Simulation summary

r²SCAN + SOC run on Cs2Te5 (space group #63) finished: valence spin splitting = 0.00 meV, valence spin splitting coefficient α = 0.00 eV Å, conduction spin splitting = 0.00 meV, conduction spin splitting coefficient α = 0.00 eV Å
r²SCAN + SOC run on Rb2KGaAs2 (space group #72) finished: valence spin splitting = 0.00 meV, valence spin splitting coefficient α = 0.00 eV Å, conduction spin splitting = 0.00 meV, conduction spin splitting coefficient α = 0.00 eV Å
r²SCAN + SOC run on ThCdAsN (space group #166) finished: valence spin splitting = 0.00 meV, valence spin splitting coefficient α = 0.00 eV Å, conduction spin splitting = 0.00 meV, conduction spin splitting coefficient α = 0.00 eV Å
r²SCAN + SOC run on K2PbS2 (space group #14) finished: valence spin splitting = 0.00 meV, valence spin splitting coefficient α = 0.00 eV Å, conduction spin splitting = 0.00 meV, conduction spin splitting coefficient α = 0.00 eV Å
r²SCAN + SOC run on BaCaAsH (space group P63mc) finished: valence spin splitting = 78 meV, conduction spin splitting = 0.00 meV
r²SCAN + SOC run on CuGaAl4Se8 (space group P-42m) finished: valence spin splitting = 0.00 meV, conduction spin splitting = 0.00 meV, conduction spin splitting coefficient α = 0.06 eV Å
r²SCAN + SOC run on CsTlHg2F8 (space group #10) finished: valence spin splitting = 0.00 meV, valence spin splitting coefficient α = 0.00 eV Å, conduction spin splitting = 0.00 meV, conduction spin splitting coefficient α = 0.00 eV Å
r²SCAN + SOC run on Cs2SiH6 (space group #164) finished: valence spin splitting = 0.00 meV, valence spin splitting coefficient α = 0.00 eV Å, conduction spin splitting = 0.00 meV, conduction spin splitting coefficient α = 0.00 eV Å
r²SCAN + SOC run on RbAgSe4 (space group #19) finished: valence spin splitting = 20 meV, valence spin splitting coefficient α = 0.24 eV Å, conduction spin splitting = 1 meV
r²SCAN + SOC run on C6H16FeN2O6P2 (space group #2) finished: valence spin splitting = 0.00 meV, valence spin splitting coefficient α = 0.00 eV Å, conduction spin splitting = 0.00 meV, conduction spin splitting coefficient α = 0.00 eV Å
r²SCAN + SOC run on RbKCdO2 (space group #107) finished: valence spin splitting = 0.00 meV, conduction spin splitting = 0.00 meV
r²SCAN + SOC run on C7H9Cl4Hg2NO (space group #2) finished: valence spin splitting = 0.00 meV, valence spin splitting coefficient α = 0.00 eV Å, conduction spin splitting = 0.00 meV, conduction spin splitting coefficient α = 0.00 eV Å
r²SCAN + SOC run on CaAl4Si2O11 (space group #9) finished: valence spin splitting = 0.00 meV, conduction spin splitting = 0.00 meV
r²SCAN + SOC run on BaCu2GeSeS3 (space group #1) finished: valence spin splitting = 0.00 meV, valence spin splitting coefficient α = 0.05 eV Å, conduction spin splitting = 0.00 meV, conduction spin splitting coefficient α = 0.07 eV Å
r²SCAN + SOC run on SrLaAgSe3 (space group P21/m) finished: valence spin splitting = 0.00 meV, valence spin splitting coefficient α = 0.00 eV Å, conduction spin splitting = 0.00 meV, conduction spin splitting coefficient α = 0.00 eV Å
r²SCAN + SOC run on PbGeS3 (space group P21/c) finished: valence spin splitting = 0.00 meV, valence spin splitting coefficient α = 0.00 eV Å, conduction spin splitting = 0.00 meV, conduction spin splitting coefficient α = 0.00 eV Å
r²SCAN + SOC run on YCd2SbO6 (space group #146) finished: valence spin splitting = 7 meV, valence spin splitting coefficient α = 0.07 eV Å, conduction spin splitting = 0.00 meV
r²SCAN + SOC run on N2O4 (space group P-1) finished: valence spin splitting = 0.00 meV, valence spin splitting coefficient α = 0.00 eV Å, conduction spin splitting = 0.00 meV, conduction spin splitting coefficient α = 0.00 eV Å
r²SCAN + SOC run on Nb2Ni3S8 (space group Pbam) finished: valence spin splitting = 0.00 meV, valence spin splitting coefficient α = 0.00 eV Å, conduction spin splitting = 0.00 meV, conduction spin splitting coefficient α = 0.00 eV Å
r²SCAN + SOC run on Cs2LiInCl6 (space group R-3m) finished: valence spin splitting = 0.00 meV, valence spin splitting coefficient α = 0.00 eV Å, conduction spin splitting = 0.00 meV, conduction spin splitting coefficient α = 0.00 eV Å
r²SCAN + SOC run on Bi(AsF6)F2 (space group #11) finished: valence spin splitting = 0.00 meV, valence spin splitting coefficient α = 0.00 eV Å, conduction spin splitting = 0.00 meV, conduction spin splitting coefficient α = 0.00 eV Å
r²SCAN + SOC run on Ba2Zn2As2O (space group #12) finished: valence spin splitting = 0.00 meV, valence spin splitting coefficient α = 0.00 eV Å, conduction spin splitting = 0.00 meV, conduction spin splitting coefficient α = 0.00 eV Å
r²SCAN + SOC run on Na3Ba2SrAs2P (space group #38) finished: valence spin splitting = 0.00 meV, valence spin splitting coefficient α = 0.09 eV Å, conduction spin splitting = 0.00 meV
r²SCAN + SOC run on RbK2Cu3P2 (space group #166) finished: valence spin splitting = 0.00 meV, valence spin splitting coefficient α = 0.00 eV Å, conduction spin splitting = 0.00 meV, conduction spin splitting coefficient α = 0.00 eV Å
r²SCAN + SOC run on C6I2F4 (space group #14) finished: valence spin splitting = 0.00 meV, valence spin splitting coefficient α = 0.00 eV Å, conduction spin splitting = 0.00 meV, conduction spin splitting coefficient α = 0.00 eV Å
r²SCAN + SOC run on C3H14FInN2O6P2 (space group #2) finished: valence spin splitting = 0.00 meV, valence spin splitting coefficient α = 0.00 eV Å, conduction spin splitting = 0.00 meV, conduction spin splitting coefficient α = 0.00 eV Å
r²SCAN + SOC run on Tl3Sr2PaS6 (space group #12) finished: valence spin splitting = 0.00 meV, valence spin splitting coefficient α = 0.00 eV Å, conduction spin splitting = 0.00 meV, conduction spin splitting coefficient α = 0.00 eV Å
r²SCAN + SOC run on K2NaGaP2 (space group Ibam) finished: valence spin splitting = 0.00 meV, valence spin splitting coefficient α = 0.00 eV Å, conduction spin splitting = 0.00 meV, conduction spin splitting coefficient α = 0.00 eV Å
r²SCAN + SOC run on LiTl2TaS4 (space group #5) finished: valence spin splitting = 0.00 meV, valence spin splitting coefficient α = 0.05 eV Å, conduction spin splitting = 93 meV
r²SCAN + SOC run on NiHfSnS3 (space group Cmcm) finished: valence spin splitting = 0.00 meV, valence spin splitting coefficient α = 0.00 eV Å, conduction spin splitting = 0.00 meV, conduction spin splitting coefficient α = 0.00 eV Å
r²SCAN + SOC run on SrSbAsO6 (space group P312) finished: valence spin splitting = 5 meV, conduction spin splitting = 0.00 meV
r²SCAN + SOC run on Cs3K2CuSb2 (space group R-3m) finished: valence spin splitting = 0.00 meV, valence spin splitting coefficient α = 0.00 eV Å, conduction spin splitting = 0.00 meV, conduction spin splitting coefficient α = 0.00 eV Å